DFT results

We ran HSE06 on the (0 1 0) surface of orthorhombic ZnHgBeTe3 (Imm2, no. 44) (slab thickness = 4.3 Å) and found that its mean nearest-neighbour distance is 2.503 Å, its film thickness (nucleus to nucleus) is 3.668 Å and its shortest interatomic contact is 2.342 Å. When the NiPSc (100) surface (Pnma) (9.4 Å film) is calculated with r2SCAN, the mean nearest-neighbour distance is 2.362 Å, the film thickness (nucleus to nucleus) is 8.919 Å and the shortest interatomic contact is 2.181 Å. We ran PBEsol on the mu-Fe$_{6}$Ta$_{7}$ (10-11) surface (12.5 Å film) and found that its mean nearest-neighbour distance is 2.524 Å, its film thickness (nucleus to nucleus) is 11.74 Å and its shortest interatomic contact is 2.314 Å. We ran PBEsol on the (1 0 0) surface of tetragonal Cu2HoSi2 (I4/mmm, no. 139) (slab thickness = 7.8 Å) and found that its mean nearest-neighbour distance is 2.453 Å, its film thickness (nucleus to nucleus) is 6.148 Å and its shortest interatomic contact is 2.305 Å. We ran PBEsol on a (010)-oriented film of Cu$_{2}$GeTe$_{3}$ (about 13 Å thick, with S for the outermost Te) and found that its mean nearest-neighbour distance is 2.392 Å, its geometric thickness (center to center of the outermost atoms) is 9.639 Å and its substituent–host nearest-neighbor distance in the film is 2.238 Å. We ran r2SCAN+D3(BJ) on a nanosheet of AsP$_{3}$ (Pm) (4 layers) and found that its mean nearest-neighbour distance is 2.278 Å and its geometric thickness (center to center of the outermost atoms) is 13.57 Å. When the CoNi$_{5}$Pt$_{6}$ (010) surface (Cmmm) (17.1 Å film) is calculated with PBEsol, the mean nearest-neighbour distance is 2.575 Å, the film thickness (nucleus to nucleus) is 15.11 Å and the shortest interatomic contact is 2.526 Å. We ran HSE06 on the (100) surface of MgZnS2 (Pmn21) (11.7 Å film) and found that its mean nearest-neighbour distance is 2.335 Å, its film thickness (nucleus to nucleus) is 10.19 Å and its shortest interatomic contact is 2.252 Å. We ran r2SCAN on the AlIrMgZr (110) surface (F-43m) (9.0 Å film) and found that its mean nearest-neighbour distance is 2.614 Å, its film thickness (nucleus to nucleus) is 9.184 Å and its shortest interatomic contact is 2.514 Å. When the CuO$_{4}$Y$_{2}$ (110) surface (Cmce) (4.9 Å film) is calculated with r2SCAN, the mean nearest-neighbour distance is 1.963 Å, the film thickness (nucleus to nucleus) is 4.033 Å and the shortest interatomic contact is 1.791 Å. When the HfPtRuSi$_{2}$ (100) surface (I-4m2) (5.9 Å film) is calculated with r2SCAN, the mean nearest-neighbour distance is 2.442 Å, the film thickness (nucleus to nucleus) is 4.445 Å and the shortest interatomic contact is 2.322 Å. We ran r2SCAN on the (100) surface of TiAl2 (Pmmn) (7.7 Å film) and found that its mean nearest-neighbour distance is 2.742 Å, its film thickness (nucleus to nucleus) is 5.991 Å and its shortest interatomic contact is 2.709 Å. When the InO$_{8}$V$_{2}$Y (100) surface (I-4m2) (10.5 Å film) is calculated with HSE06, the mean nearest-neighbour distance is 1.777 Å, the film thickness (nucleus to nucleus) is 9.321 Å and the shortest interatomic contact is 1.627 Å. When the Al$_{2}$Ca$_{3}$Ga$_{4}$ (010) surface (C2/m) (8.8 Å film) is calculated with r2SCAN, the mean nearest-neighbour distance is 2.756 Å, the film thickness (nucleus to nucleus) is 6.902 Å and the shortest interatomic contact is 2.505 Å. We ran r2SCAN on the InSSeZr (11-20) surface (R3m) (5.4 Å film) and found that its mean nearest-neighbour distance is 2.592 Å, its film thickness (nucleus to nucleus) is 4.159 Å and its shortest interatomic contact is 2.469 Å. When a nanosheet of SiTe$_{2}$ (P2$_{1}$/c) (1 layer) is calculated with HSE06+D3, the mean nearest-neighbour distance is 2.509 Å, the geometric thickness (center to center of the outermost atoms) is 3.791 Å, the unit-cell parameter a is 6.815 Å and the unit-cell parameter b is 8.721 Å. When the K$_{2}$Ni$_{3}$S$_{4}$ (010) surface (Fddd) (5.0 Å film) is calculated with r2SCAN, the mean nearest-neighbour distance is 2.339 Å, the film thickness (nucleus to nucleus) is 3.581 Å and the shortest interatomic contact is 2.093 Å. When the (100) surface of BaRuZnP (P4/nmm) (4.0 Å film) is calculated with r2SCAN, the mean nearest-neighbour distance is 2.550 Å, the film thickness (nucleus to nucleus) is 2.252 Å and the shortest interatomic contact is 2.239 Å. When the Mo$_{8}$TaTi$_{3}$ (001) surface (Immm) (14.3 Å film) is calculated with r2SCAN, the mean nearest-neighbour distance is 2.635 Å, the film thickness (nucleus to nucleus) is 12.79 Å and the shortest interatomic contact is 2.439 Å. When the AsAuSn (100) surface (C2) (13.3 Å film) is calculated with r2SCAN, the mean nearest-neighbour distance is 2.551 Å, the film thickness (nucleus to nucleus) is 11.71 Å and the shortest interatomic contact is 2.467 Å. When the Fe$_{5}$Ni$_{3}$PdPt (010) surface (Amm2) (5.4 Å film) is calculated with PBEsol, the mean nearest-neighbour distance is 2.471 Å, the film thickness (nucleus to nucleus) is 3.721 Å and the shortest interatomic contact is 2.363 Å. When the D024 Pt$_{3}$Ti (0001) surface (15.7 Å film) is calculated with r2SCAN, the mean nearest-neighbour distance is 2.709 Å, the film thickness (nucleus to nucleus) is 13.54 Å and the shortest interatomic contact is 2.648 Å. We ran r2SCAN on the Ca$_{2}$Pd$_{6}$Sb (100) surface (C2/m) (9.5 Å film) and found that its mean nearest-neighbour distance is 2.670 Å, its film thickness (nucleus to nucleus) is 7.471 Å and its shortest interatomic contact is 2.539 Å. We ran r2SCAN on the CuTi$_{3}$Zn$_{2}$ (110) surface (P4/mmm) (5.9 Å film) and found that its mean nearest-neighbour distance is 2.644 Å, its film thickness (nucleus to nucleus) is 3.893 Å and its shortest interatomic contact is 2.557 Å. When the (010) surface of Bi2Te2Se (P21/m) (8.7 Å film) is calculated with HSE06, the mean nearest-neighbour distance is 2.806 Å and the shortest interatomic contact is 2.651 Å. When the (100) surface of V5Ir (Cmmm) (4.3 Å film) is calculated with r2SCAN, the mean nearest-neighbour distance is 2.458 Å, the film thickness (nucleus to nucleus) is 2.073 Å and the shortest interatomic contact is 2.457 Å. When the MnNi$_{6}$Pt$_{5}$ (010) surface (Cmmm) (11.2 Å film) is calculated with PBEsol, the mean nearest-neighbour distance is 2.533 Å, the film thickness (nucleus to nucleus) is 9.392 Å and the shortest interatomic contact is 2.477 Å. When the C$_{2}$CsN$_{5}$ (001) surface (C2/c) (6.0 Å film) is calculated with r2SCAN, the mean nearest-neighbour distance is 1.529 Å, the film thickness (nucleus to nucleus) is 3.421 Å and the shortest interatomic contact is 1.156 Å. We ran r2SCAN on the Ca$_{4}$Sr$_{3}$ (001) surface (I4/mmm) (15.1 Å film) and found that its mean nearest-neighbour distance is 3.920 Å, its film thickness (nucleus to nucleus) is 13.26 Å and its shortest interatomic contact is 3.830 Å. When the AsAuSr (110) surface (I4$_{1}$md) (12.4 Å film) is calculated with r2SCAN, the mean nearest-neighbour distance is 2.753 Å, the film thickness (nucleus to nucleus) is 11.51 Å and the shortest interatomic contact is 2.452 Å. We ran r2SCAN on the BaCoNiP$_{2}$ (100) surface (I-4m2) (7.6 Å film) and found that its mean nearest-neighbour distance is 2.375 Å, its film thickness (nucleus to nucleus) is 6.072 Å and its shortest interatomic contact is 2.104 Å. We ran r2SCAN on the CaCo$_{4}$Sn$_{6}$ (001) surface (I-42m) (13.9 Å film) and found that its mean nearest-neighbour distance is 2.578 Å, its film thickness (nucleus to nucleus) is 13.51 Å and its shortest interatomic contact is 2.450 Å.